Calculations on $\mathrm{Nb_{C}}$ in zinc-blende SiC with r2SCAN (remark: the spin is unsure) yield an unpaired electron number in the q = +3 state of 0.0, an unpaired electron number in the q = +2 state of 1, an unpaired electron number in the q = +1 state of 0.0 and a m$_{loc}$(Nb), q = +2, PAW-sphere projection of 0.38 μB.
Calculations on $\mathrm{Cr_{i}}$ in zinc-blende ZnSe with r2SCAN (remark: a lower state may be missing) yield an unpaired electron number in the q = +2 state of 4, an unpaired electron number in the q = +1 state of 5, a m$_{loc}$(Cr), q = +2, PAW-sphere projection of 3.40 μB and a m$_{loc}$(Cr), q = +1, PAW-sphere projection of 3.70 μB.